With r2SCAN + one-dimensional multiphonon theory with HSE06 coupling, we obtain for Ta_{Hf} in monoclinic hafnia (space group P21/c) (spin-polarized, total moment 0 μB at charge state +1 and 1 μB at charge state 0) (remark: from an extrapolated curve; near or past the s-wave limit, so it only shows fast capture; such values missed their lab check badly, and real capture can be far faster) an electron capture cross-section σ_n at 300 K via direct multiphonon emission, defect charge q = +1 before capture of 2.5e-13 cm².
With r2SCAN + one-dimensional multiphonon theory with HSE06 coupling, we obtain for P on O's site in InGaZnO4 (space group P2/m) (with its cations ordered, on the O site with 3 In + 1 Zn neighbours at a mean 2.12 Å, net spin 0 μB at charge +7 and 1 μB at charge +6, in a metastable form at charge +7) (remark: it has rearranged away from the named sites; one charge is never the lowest (negative U); an unsure charge correction; one vibration describes it poorly; one charge would lose its carrier to a band; from an extrapolated curve; near or past the s-wave limit, so it only shows fast capture; such values missed their lab check badly, and real capture can be far faster) an electron capture cross-section σ_n at 300 K via direct multiphonon emission, defect charge q = +7 before capture of 1.4e-13 cm².
With HISS + one-dimensional multiphonon theory with HSE06 coupling, we obtain for N_{i} in beta-silicon nitride (μ_tot(q = 0) = 1 μB, μ_tot(q = -1) = 0 μB, q = -1 in a metastable atomic configuration) (remark: other routes probably dominate; such values missed their lab check badly, and real capture can be far faster) a direct MPE hole capture cross section at 300 K (initial charge -1) of 2.1e-21 cm².
Calculations on Si_{Zr} in monoclinic zirconium dioxide (μ_tot(q = +1) = 1 μB, μ_tot(q = 0) = 0 μB, q = +1 in a metastable atomic configuration) with r2SCAN + one-dimensional multiphonon theory with HSE06 coupling (remark: the host also self-traps holes; from an extrapolated curve; near or past the s-wave limit, so it only shows fast capture; such values missed their lab check badly, and real capture can be far faster) yield a direct MPE hole capture cross section at 300 K (initial charge 0) of 1.6e-18 cm².